DFT results

compound  symmetry  method  rubidium 4p occupation number per atom  rubidium 4p band centre (filled states only, valence band top at zero) [eV]  mercury 5d occupation number per atom  mercury 5d band centre (filled states only, valence band top at zero) [eV]  selenium 4p occupation number per atom  selenium 4p band centre (filled states only, valence band top at zero) [eV]
monoclinic Rb2CaHg2Se4  C2/m, #12  r²SCAN+rVV10  6.0  -10.72  10  -6.59  5.1  -1.63